| Compound | Space group | Method | Result |
|---|---|---|---|
| orthorhombic TiFe$_{5}$ | #65 | r²SCAN | largest atomic moment 2.63 μB; magnetisation 1.67 T; size of the spin polarisation at Fermi level 46 % |
| orthorhombic BaSeF | #64 | r²SCAN+rVV10 | magnetic moment 0.0 μB per atom |
| stannite copper cadmium tin sulphide | - | r²SCAN | volume 21 Å³ per atom |
| LaHfCo6B4 | Pmmm | r²SCAN | magnetic moment 0.0 μB per atom |
| NaGeBO4 | I-4 | DD-RSH-CAM with spin-orbit coupling | computed excess of the least direct gap over the band gap by DD-RSH-CAM 0.33 eV |
| orthorhombic Ti$_{3}$MoRh | #63 | r²SCAN | mass that the first step takes up as H2 0.38 % |
| rhombohedral NaPbF$_{3}$ | #161 | r²SCAN | magnetic moment 0.0 μB per atom |
| orthorhombic ZrFe$_{6}$Ga$_{6}$ | #71 | r²SCAN | density 7.75 g/cm³; energy above competing phases -27 meV/atom; cohesive energy 4.17 eV/atom; states at Fermi level 0.37 per eV per atom |
| Nb4GaC2 | P63/mmc | r²SCAN | density 7.73 g/cm³; energy above competing phases 13 meV/atom; cohesive energy 6.87 eV/atom; states at Fermi level 0.30 per eV per atom |
| orthorhombic ordered Sr$_{0.75}$Ca$_{0.25}$S | #65 | r²SCAN+rVV10 | magnetic moment 0.0 μB per atom |
| KMnPO4 | P-1 | PBEsol+DMFT at 600 K, paramagnetic | largest instantaneous local moment along one axis by DMFT 4.87 μB; paramagnet's largest lasting local moment along one axis by DMFT 4.86 μB; gap of the paramagnet by DMFT 5.01 eV |
| hexagonal ZnTi$_{6}$N$_{4}$ | #194 | r²SCAN | formation energy -1.5 eV per atom |